amorphous Hf2Si2O5N2, one triplet O2 molecule, at one cell's bottleneck, in a ring of 2 Hf, 4 Si, 2 N and 4 O atoms, centred 1.84 Å from the nearest atom of the undisturbed glass, closest contact O to O 2.32 Å
functional: PBE0-D3(BJ) on r2SCAN+rVV10 geometries
remark: not checked against measurements; a learned potential made the glass; the search can miss sites where the gas takes an electron or reacts; for the intact gas, which may also react with the glass; the gas is partly an ion, which semilocal DFT favours; some of the gas's spin passes to the glass
percolation barrier for diffusion through the glass, measured from the deepest site: 2.10 eV